compound & symmetry & system & theory & remark & result \\
\hline
AlAs₂Ga & No. 25 & - & PET-OMAD-S (machine-learned potential) & - & mean atomic volume 22.8 Å3/atom \\
Co₇IrTi₈ & No. 139 & - & HSE06 & - & computed VBM–CBM gap 0.00 eV \\
Ni2CoAl3 & P4/mmm & - & SCAN+rVV10 & - & density of states within about 0.2 eV of the Fermi energy 0.420 states/eV per atom \\
NaSrHgBi & F-43m & -4.5% biaxial strain in the (001) plane, other dimensions held & mTASK & - & computed VBM–CBM gap 1.24 eV \\
AlB₄NSb₄ & No. 160 & 5 GPa & rSCAN & - & density of states within about 0.2 eV of the Fermi energy 0.234 states/eV per atom \\
Pt2Au & Fd-3m & - & r2SCAN & - & crystal density 19.07 g/cm3; average nearest-neighbor distance ⟨dNN⟩ 2.776 Å; cell length a 7.424 Å; mean Au-site bond distance (CN = 16) 3.112 Å \\
CuNpOP & No. 129 & - & r2SCAN & doubtful: it includes the strain energy of another functional's geometry & enthalpy of formation -1.73 eV atom⁻¹ \\
O₈TiW₂ & No. 164 & - & r2SCAN+D3(BJ) & - & direction-averaged hole mass mh (harmonic mean) 3.449 m_0 \\